Mn5B3 in I4/mcm by r²SCAN -> magnetization M 1.08 Bohr magnetons per atom
Ti₆Ga₂O in P3̄m1, #164 by r²SCAN -> magnetization M 0.00 Bohr magnetons per atom
Nb5Sn in C2/m by r²SCAN -> magnetization M 0.00 Bohr magnetons per atom
rock-salt calcium oxide by r²SCAN -> magnetization M 0.00 Bohr magnetons per atom
ZrSb in P213 by r²SCAN -> magnetization M 0.00 Bohr magnetons per atom
Y5Hf3N8 in R-3m by r²SCAN -> magnetization M 0.00 Bohr magnetons per atom
Ni₄SnAs₃ in P6̄m2, #187 by r²SCAN -> magnetization M 0.00 Bohr magnetons per atom
Cd₅SeS₄ in R3m, #160 by r²SCAN -> magnetization M 0.00 Bohr magnetons per atom
austenite (iron) by r²SCAN -> magnetization M 2.81 Bohr magnetons per atom [expt.: Fe (fcc, Fm-3m): saturation moment per atom 2.5 μB (film, metastable fcc, epitaxial, high-spin, lattice constant 3.65 A)]
HgNb₆Te₈ in P3̄, #147 by r²SCAN -> magnetization M 0.00 Bohr magnetons per atom
NbRhSb in Pnma, #62 by r2SCAN+rVV10 -> magnetization M 0.00 Bohr magnetons per atom
In4BiAs3 in P-43m by r2SCAN+rVV10 -> magnetization M 0.00 Bohr magnetons per atom
Cu₂BeGeSe₄ in I4̄, #82 by r2SCAN+rVV10 -> magnetization M 0.00 Bohr magnetons per atom
Sc₃GaN in Pm3̄m, #221 by r²SCAN -> magnetization M 0.00 Bohr magnetons per atom
IrPt₂ in Cmcm, #63 by r²SCAN -> magnetization M 0.00 Bohr magnetons per atom
Nb₅Al in Cmmm, #65 by r²SCAN -> magnetization M 0.00 Bohr magnetons per atom